First-principles data

When a surface Ga atom (bonded to 3 O, and to F of the adsorbate; 0.2 Å below the adsorbate-free surface's top heavy atom; one of 2 alike) beside reacted MoF6 (split into F4Mo (on Ga and O) and 2 × F (on Ga)) on pristine β-Ga<sub>2</sub>O<sub>3</sub>(010) (coverage 0.73 per nm²) is calculated with PBEsol ΔSCF on r²SCAN+rVV10 geometries (remark: its lab check passed, but had no case like this; the surface is metastable, as it has a lower form; other products may be lower), the Ga 2p3/2 BE shift from the substrate signal is 0.27 eV.
When a surface Ga atom (bonded to 3 N, and to Cl of the adsorbate; 1.6 Å below the adsorbate-free surface's top heavy atom) beside reacted HfCl4 (turned into Cl4FHf (with F from the slab, on F and Ga)) on GaN(10-10), with one F on each top Ga and one H on each top N (coverage 1.01 per nm²) is calculated with r²SCAN ΔSCF on r²SCAN+rVV10 geometries (remark: its lab check passed, but had no case like this; other products may be lower), the Ga 2p3/2 BE shift from the substrate signal is 0.45 eV, the initial-state term of ΔE<sub>B</sub>(Ga 2p3/2) relative to the substrate line is 0.23 eV and the final-state relaxation term in BE(Ga 2p3/2) − BE(substrate Ga 2p3/2) is 0.22 eV.
We ran HSE06 ΔSCF on r²SCAN+rVV10 geometries on a surface Ga atom (bonded to 4 O, and to N of the adsorbate; 0.8 Å below the adsorbate-free surface's top heavy atom) beside intact adsorbed Hf(NEtMe)4 on amorphous InGaZnO4 with 6.9 OH per nm² (coverage 0.43 per nm²) (remark: its lab check passed, but had no case like this; one small patch, and a learned potential made the glass; the surface is metastable, as it has a lower form; at best metastable, as a reacted form is lower) and found that its Ga 2p3/2 BE shift from the substrate signal is 0.07 eV.
We ran HSE06 ΔSCF on r²SCAN+rVV10 geometries on a surface Ga atom (bonded to 3 As, and to S of the adsorbate; 0.6 Å below the adsorbate-free surface's top heavy atom) beside intact adsorbed H2S on bare In0.5Ga0.5As(110) (coverage 0.69 per nm²) (remark: its lab check passed, but had no case like this; the alloy is an ordered stand-in) and found that its Ga 2p3/2 BE shift from the substrate signal is 0.10 eV.
When a surface Ga atom (bonded to 3 As, and to N of the adsorbate; 0.4 Å below the adsorbate-free surface's top heavy atom) beside intact adsorbed NH3 on bare GaAs (110) substrate (coverage 0.74 per nm²) is calculated with HSE06 ΔSCF on r²SCAN+rVV10 geometries (remark: its lab check passed, but had no case like this), the Ga 2p3/2 BE shift from the substrate signal is 0.08 eV.
We ran RPBE ΔSCF on r²SCAN+rVV10 geometries on a Ga atom (bonded to 3 C, and to 3 Co of the surface) of intact adsorbed GaMe3 on bare Co(0001) (coverage 1.19 per nm²) (remark: not checked against measurements; at best metastable, as a reacted form is lower) and found that its work-function-corrected Ga 2p3/2 core-level shift relative to Ga bonded to 3 C in gaseous GaMe3 (adsorbate-free surface Φ added) is -2.51 eV.